First-principles data

* bare m-ZrO$_{2}$(001) + 8.4 HBr(ads)/nm² in a rearranged geometry, 1.07 nm² supercell: r2SCAN+rVV10 (remark: a rebuilt layer, which a real surface needn't reach; from a provisional projection) average O-Zr back-bond ICOHP before surface modification (bonds that stay intact, surface O that receives 1 added H) -6.22 eV, mean ICOHP of the intact O–Zr back bonds after modification, for surface O bonded to 1 added H -4.11 eV